DFT results

| Crystal | Space group | System | Method | Remark | Result |
|---|---|---|---|---|---|
| monoclinic AlIn5P6 | Cm | -3% uniaxial strain along [001], other dimensions held | MACE-MPA-0 (machine-learned potential) | - | E_strain 9.264 meV/atom; axial stress under uniaxial loading (tensile positive) -3.955 GPa |
| tetragonal Al3YLa2O9 | P4/mmm | +0.75% biaxial strain in the (001) plane | MACE-MPA-0 (machine-learned potential) | - | E_strain 1.377 meV/atom; mean in-plane normal stress in the tension-positive convention 2.683 GPa |
| gamma-Ca2SiO4 | - | +2% biaxial strain in the (100) plane | rigid-ion Morse (force field) | - | E_strain 5.480 meV/atom; mean in-plane normal stress in the tension-positive convention 3.128 GPa |
| Sc2In3AlN6 | Amm2 | +1.5% uniaxial strain along [010] | DFT-PBEsol | - | E_strain 1.665 meV/atom; axial stress under uniaxial loading (tensile positive) 3.146 GPa |
| orthorhombic ordered Ba0.5Sr0.5RuO3 | Imm2 | -0.8% biaxial strain in the (001) plane | MACE-MPA-0 (machine-learned potential) | - | E_strain 1.247 meV/atom; mean in-plane normal stress in the tension-positive convention -1.937 GPa |
| tetragonal ordered Hf0.75Zr0.25SiS | I4mm | -1.6% biaxial strain in the (100) plane | DFT-PBE | doubtful | E_strain 8.130 meV/atom |
| Cd3Hg3S5Se | P3m1 | -3% biaxial strain in the (0001) plane, other dimensions held | DFT-PBEsol | - | E_strain 21.28 meV/atom; mean in-plane normal stress in the tension-positive convention -4.475 GPa |
| layered perovskite VSr2O4 | - | +1.5% biaxial strain in the (110) plane, other dimensions held | PET-OMat-S (machine-learned potential) | - | E_strain 5.384 meV/atom; mean in-plane normal stress in the tension-positive convention 3.926 GPa |
| tetragonal ordered Cd0.2Zn0.8Se | I-4m2 | -0.8% uniaxial strain along [110] | Stillinger-Weber (force field) | - | E_strain 0.295 meV/atom; axial stress under uniaxial loading (tensile positive) -0.497 GPa |
| rhombohedral AlFeLa2O6 | R-3 | +2.4% uniaxial strain along [1-100] | PET-OMat-S (machine-learned potential) | - | E_strain -0.251 meV/atom; axial stress under uniaxial loading (tensile positive) 3.416 GPa |
| orthorhombic SnZnMgO4 | Imma | +1.6% biaxial strain in the (001) plane | SevenNet-l3i5 (machine-learned potential) | - | E_strain 2.542 meV/atom; mean in-plane normal stress in the tension-positive convention 2.094 GPa |
| rhombohedral ordered GeS0.5Te0.5 | R3m | +1.5% biaxial strain in the (10-10) plane | DFT-PBEsol | - | E_strain 2.303 meV/atom; mean in-plane normal stress in the tension-positive convention 1.199 GPa |
| delafossite InCuO2 | - | +0.5% biaxial strain in the (10-10) plane | PET-OMat-S (machine-learned potential) | - | E_strain 0.535 meV/atom; mean in-plane normal stress in the tension-positive convention 1.204 GPa |
| gamma-HMnO2 | - | +1.5% shear strain between [100] and [010] | CHGNet 0.3.0 (machine-learned potential) | - | E_strain 0.235 meV/atom; shear stress 0.574 GPa |
| rhombohedral ordered Sn0.4375Si0.5625 | R3m | -4.5% biaxial strain in the (0001) plane | DFT (LDA) | - | E_strain 46.91 meV/atom; mean in-plane normal stress in the tension-positive convention -6.785 GPa |
| orthorhombic TiMgGeO5 | Amm2 | -1.2% biaxial strain in the (010) plane | DFT-PBEsol | - | E_strain 2.663 meV/atom; mean in-plane normal stress in the tension-positive convention -3.256 GPa |
| Co6TiSiGe5 | P6mm | -1.5% uniaxial strain along [0001] | SevenNet-l3i5 (machine-learned potential) | - | E_strain 2.733 meV/atom; axial stress under uniaxial loading (tensile positive) -4.600 GPa |
| W7Mo | P-4m2 | -1.6% uniaxial strain along [001] | PET-OMAD-S (machine-learned potential) | - | E_strain 5.651 meV/atom; axial stress under uniaxial loading (tensile positive) -7.243 GPa |
| cubic AlF3 | - | +1.5% uniaxial strain along [001] | DFT-PBEsol | - | E_strain 1.942 meV/atom; axial stress under uniaxial loading (tensile positive) 4.241 GPa |
| rhombohedral In6PAs4Sb | R3 | +1% uniaxial strain along [1-100], other dimensions held | MACE-MPA-0 (machine-learned potential) | - | E_strain 0.732 meV/atom; axial stress under uniaxial loading (tensile positive) 0.775 GPa |
| cubic ordered Ba0.5Sr0.5TiO3 | Fm-3m | -0.75% biaxial strain in the (001) plane | rigid-ion Morse (force field) | - | E_strain 1.030 meV/atom; mean in-plane normal stress in the tension-positive convention -1.786 GPa |
| hcp Ag | P63/mmc | +1.5% biaxial strain in the (0001) plane | EAM (force field) | - | E_strain 4.359 meV/atom; mean in-plane normal stress in the tension-positive convention 2.609 GPa |
| rhombohedral ordered Mg0.625Zn0.375O | R3m | -2.25% biaxial strain in the (0001) plane, other dimensions held | PET-OMAD-S+D3(BJ) (machine-learned potential) | - | E_strain 13.36 meV/atom; mean in-plane normal stress in the tension-positive convention -10.55 GPa |
| KLaRu2O6 | Amm2 | +3.6% biaxial strain in the (001) plane, other dimensions held | DFT-PBEsol | - | E_strain 41.42 meV/atom; mean in-plane normal stress in the tension-positive convention 14.15 GPa |